{"compound": "calcium- and silicon-codoped wurtzite AlN, with 8.33% and 8.33% of cation sites occupied, respectively", "system": "(0001) film at +2% biaxial strain, one quasi-random Al40Ca4Si4N48 cell", "method": "GGA-PBEsol", "remark": "the same calculation in r2SCAN+rVV10 missed its lab check", "thickness-mode electromechanical coupling coefficient kt² [%]": 13.7}
{"compound": "TiN(111) capped by 1 ML O in the next-layer N positions, with one in three O bearing H", "system": "ethanol adsorbed, 0.93 nm² cell, gas at 10 Pa", "method": "transition-state theory on r2SCAN+rVV10", "remark": "not checked against measurements", "log10 of the equilibrium site occupancy (fraction of sites) by the intact molecule at 250 °C, neglecting reactions": -5.5}
{"compound": "gas-phase electron-impact dissociative ionization e + SnH2I2 → SnH2I⁺ + I + 2e", "method": "r2SCAN-D4//ωB97X-D3(BJ)", "remark": "not checked against measurements", "thermochemical onset at 0 K [eV]": 10.22}
{"compound": "amorphous ternary oxide containing gallium and zinc in a mole ratio of 5 to 1", "system": "Ga atom (bonded to 5 O at 1.89 to 1.97 Å) (the higher in coupling of 2 such), defect-free, quenched sample 1", "method": "r2SCAN with semicore states", "remark": "such values missed their lab check; a learned potential made the glass", "⁷¹Ga NMR quadrupolar coupling parameter C_Q [MHz]": 14.7}
{"compound": "hydroxylated bixbyite In2O3(111) with 3.4 bridging OH/nm²", "system": "reaction O-H* + Hf(NMe2)4 → O-Hf(NMe2)3* + HNMe2 (first ligand exchange), 1.78 nm² cell", "method": "HSE06-D3(BJ)//r2SCAN+rVV10", "remark": "not checked against measurements", "binding energy before reaction (negative if bound) [eV]": -2.28, "reaction energy ΔE, separated reactants → separated products [eV]": -1.95, "energy of reaction from isolated reactants to isolated products, at the best site identified [eV]": -2.16, "E(adsorbed products) − E(separated reactants), before desorption [eV]": -2.22, "product desorption energy [eV]": 0.27}
{"compound": "amorphous ternary oxide containing indium and zinc in a mole ratio of 1 to 3", "system": "O atom (bonded to 1 In and 3 Zn; 3.40 Å from the defect) at an O vacancy holding two H (charge +2; as one H on metal and a hydroxyl; the missing O was bonded to 3 In and 1 Zn; nearest metals Zn at 2.1 Å, In at 2.1 Å, In at 2.2 Å, In at 2.7 Å and Zn at 2.8 Å)", "method": "LAK on r2SCAN geometries", "remark": "such values missed their lab check; a learned potential made the glass", "NQCC C_Q for ¹⁷O [MHz]": -1.48}
{"compound": "amorphous SiO2 surface bearing 4.1 OH groups per nm²", "system": "bis(ethylcyclopentadienyl)ruthenium adsorbed on a full inhibitor layer of bis(dimethylamino)dimethylsilane (bound by SiMe2(NMe2)2 + H* → SiC4H12N* + C2H7N; 2.1 per nm²), less one molecule per cell,, 1.45 nm² cell", "method": "transition-state theory on r2SCAN+rVV10", "remark": "not checked against measurements; one patch of a glass that a learned potential made; the reference layer relaxed to a lower form; the slab has a lower form; with estimated vibrations", "Arrhenius E_a for molecular desorption at 250 °C [eV]": 0.86, "log10 A (s⁻¹), molecular desorption, 250 °C": 18.2, "log10 of the molecular desorption rate constant in s⁻¹ at 150 °C": 7.9, "log10 of the molecular desorption rate constant in s⁻¹ at 250 °C": 9.9, "log10 of the molecular desorption rate constant in s⁻¹ at 350 °C": 11.3}
{"compound": "step in which adsorbed CH3C(O)2CHC(CH3)O and adsorbed O react to give adsorbed CH3C(O)2CHC(CH2)O and adsorbed OH on Ru(10-11)", "method": "rev-vdW-DF2", "remark": "this method missed its lab check; the barrier may be too low, as DFT didn't follow the whole path", "activation energy E_a (reference: reactants adsorbed separately) [eV]": 1.21}
{"compound": "Mo adatom on pristine freestanding monolayer h-BN", "method": "RPBE on r2SCAN+rVV10 geometries", "remark": "the same calculation in r2SCAN+rVV10 missed its lab check", "E_bind at the most favourable binding site, free-atom reference, positive when bound [eV]": -0.13, "ΔE_TS for atom permeation, referenced to the gas-phase atom [eV]": 5.06}
{"compound": "aqueous conversion of [Zn(NH3)2(OH)(H2O)2]⁺ (trigonal bipyramidal, singlet) to [Zn(NH3)2(OH)(H2O)]⁺ (tetrahedral, singlet)", "system": "balanced by liquid water", "method": "r2SCAN-D4/SMD//B3LYP-D4 with no outer waters", "remark": "not checked against measurements", "standard Gibbs free energy change at 25 °C [kJ mol⁻¹]": -4.5}
{"compound": "nitrogen–potassium neutral-atom pair in isolation", "system": "lowest electronic state found, the interaction energy over the bare nuclei's repulsion", "method": "scalar-relativistic r2SCAN", "remark": "not checked against measurements", "interatomic screening function at 0.1 Å separation": 0.516, "interatomic screening function at 0.125 Å separation": 0.454, "interatomic screening function at 0.15 Å separation": 0.403, "interatomic screening function at 0.2 Å separation": 0.320, "interatomic screening function at 0.25 Å separation": 0.253, "interatomic screening function at 0.3 Å separation": 0.202}
{"compound": "Y-substituted wurtzite Al0.75Sc0.25N (16.7% cation-site substitution)", "system": "(0001) film at 0% biaxial strain, one quasi-random Al28Sc12Y8N48 cell", "method": "GGA-PBEsol", "remark": "not checked against measurements", "longitudinal bulk acoustic wave velocity along the c axis, open circuit [km/s]": 7.75}